We ran r²SCAN on Zr<sub>3</sub>IrGa<sub>3</sub> in No. 63 and found that its worst-axis ρ<sub>0λ</sub> is 28.1 ×10⁻¹⁶ Ω m².
We ran r²SCAN on ZnInON in No. 26 and found that its density of states effective mass for electrons is 0.087 m0, its N<sub>c</sub> at 300 K is 6.4e+17 per cm³, its energy difference between the first and second conduction bands is 3.58 eV, its effective mass (holes) is 1.7 m0, its density of states effective mass of holes is 3.5 m0 and its N<sub>v</sub> at 300 K is 1.6e+20 per cm³.
When La3PdAg2 in Cmmm is calculated with r²SCAN, the imaginary dielectric function ε<sub>2</sub> (interband only) at 3 eV is 8.2 and the imaginary dielectric function ε<sub>2</sub> (interband only) at 5 eV is 6.7.
We ran r2SCAN+rVV10 on LiLa<sub>5</sub>Te<sub>8</sub> in No. 82 and found that its E<sub>hull</sub> is 8 meV/atom, its cohesive energy (E<sub>coh</sub>) is 4.86 eV/atom, its density ρ is 6.39 g/cc and its heat of formation with spin-orbit effects included is -1.795 eV/atom.
When NaBa<sub>4</sub>Al<sub>2</sub>B<sub>8</sub>O<sub>18</sub>Cl<sub>3</sub> in No. 102 is calculated with HSE, the calculated smallest direct gap is 6.09 eV and the calculated electronic band gap E<sub>g</sub> with SOC included is 6.08 eV.
When Zr<sub>2</sub>MoFe<sub>3</sub> in No. 166 is calculated with r²SCAN, the net magnetization is 0.00 Bohr magnetons per atom.
When CsCoC<sub>4</sub>O<sub>4</sub> in No. 82 is calculated with r²SCAN, the V<sub>zz</sub>(Cs) is -2.49 ×10²¹ V/m², the η of the EFG at Cs is 0.00, the Cs NQCC (absolute value) is 0.206 MHz, the Cs NQR frequency ν<sub>NQR</sub> (highest line) is 0.044 MHz, the V<sub>zz</sub>(Co) is 0.047 ×10²¹ V/m² and the η of the EFG at Co is 0.00.
When La<sub>6</sub>RuIr<sub>2</sub> in No. 14 is calculated with r²SCAN, the V/N is 30.8 Å³/atom.